First-principles data

Q: What does DFT-r2SCAN give for a pair of substitutional manganese (replacing copper) and interstitial carbon atoms in Cu (Fm-3m) (cell with 108 lattice sites, defect–defect distance 4.05 Å, 1 bridging host atom, C 6-fold coordinated to Cu)?
A: The Mn magnetic moment is 3.92 μ_B and the C magnetic moment is 0.00 μ_B.

Task: estimate the DFT-r2SCAN result for Mn substituting for Al at the (111) antiphase boundary in Al3Sc (Pm-3m) (1/2[1-10] translation across the fault plane).
Answer: magnetic moment of Mn at the site nearest the fault plane 3.71 μ_B and m_Mn away from the fault (bulk-like site) 3.70 μ_B

Task: estimate the r2SCAN (VASP) result for Mn substituting for Ga at an intrinsic stacking fault (ISF) on (111) in GaP (F-43m) (net charge -1 e).
Answer: magnetic moment of Mn at the site nearest the fault plane 4.15 μ_B and m_Mn away from the fault (bulk-like site) 4.14 μ_B

Task: estimate the DFT-PBEsol result for the Mn solute atom at the (110) surface of Mo (Im-3m) (Mn embedded in the topmost layer at the base of the step, replacing one Mo, Mn–Mn spacing 8.1 Å along the step, steps running along [1-11] between 11.5 Å terraces on non-reconstructed vicinal (5 4 -1)).
Answer: Mn magnetic moment 2.0 μ_B

Task: estimate the DFT-r2SCAN result for the Mn_Al–F_Al pair (with F off-center) in Al (Fm-3m) (108-site cell, d_pair = 4.40 Å, site-to-site distance 4.88 Å, 1 host neighbor in common, CN(F–Al) = 3).
Answer: Mn magnetic moment 3.29 μ_B and F magnetic moment 0.00 μ_B

Q: What does PBEsol on r2SCAN geometries give for Mn on Ti's site in TiN (Fm-3m)?
A: The Mn magnetic moment is 3.17 μ_B.

Task: estimate the DFT-r2SCAN result for Mn substituting for Ru at the (110) antiphase boundary in RuAl (Pm-3m) (R = 1/2[1-11], after in-plane sliding away from the ideal structure).
Answer: magnetic moment of Mn at the site nearest the fault plane 3.42 μ_B and m_Mn away from the fault (bulk-like site) 3.42 μ_B

Task: estimate the DFT-r2SCAN result for substitutional Mn solute on the Pt site at a coherent (111) twin boundary in Pt (Fm-3m).
Answer: magnetic moment of Mn at the site nearest the fault plane 4.02 μ_B and m_Mn away from the fault (bulk-like site) 4.01 μ_B